Calculated properties

We ran PBEsol on the point defect Vac_{Ba}[0] in LaBaTe2 in P63/mmc (32-atom cell, from the pure elements) and found that its defect formation enthalpy ΔHf is 2.17 eV.
We ran HSE06 on a neutral Y vacancy in YZrZn4 in F-43m (24-atom cell, from the pure elements) (remark: doubtful: it includes the strain energy of another functional's geometry) and found that its defect formation enthalpy ΔHf is 1.70 eV.
When the point defect Ge_{Ni}[0] in RuNiLaGe2 in I-4m2 (25-atom cell, from the pure elements) is calculated with HSE06 (remark: doubtful: it includes the strain energy of another functional's geometry), the defect formation enthalpy ΔHf is 1.86 eV.
We ran MACE-MPA-0 (machine-learned potential) on a neutral Na vacancy in RbNa2Au3Bi2 in R-3m (32-atom cell, from the pure elements) and found that its defect formation enthalpy ΔHf is 0.99 eV.
When the point defect C_{i}[0] in In5Te6 in C2/m (33-atom cell, In-rich) is calculated with HSE06 (remark: doubtful: it includes the strain energy of another functional's geometry), the defect formation enthalpy ΔHf is 3.58 eV.
When a neutral W-on-Se antisite (site 5 of 8) in Ta2WMoSe8 in P1 (24-atom cell, from the pure elements) is calculated with rVV10, the defect formation enthalpy ΔHf is 4.19 eV.
We ran r2SCAN on the point defect Rb_{i}[0] in OsRb2F2Cl4 in C2/m (36-atom cell, from the pure elements) and found that its defect formation enthalpy ΔHf is -0.85 eV.
When the point defect Sn_{Rh}[0] (site 1 of 3) in SnGa3Rh4Sr2 in P-4m2 (30-atom cell, from the pure elements) is calculated with PBEsol, the defect formation enthalpy ΔHf is 1.22 eV.